Simulation summary

## K3La(PO4)2 [P21/m, #11]
HSE results
calculated lowest direct bandgap: 6.90 eV

## FePdF6 [R-3], (2-1-13) surface
r2SCAN+U results
γ_surf: 0.7 J/m^2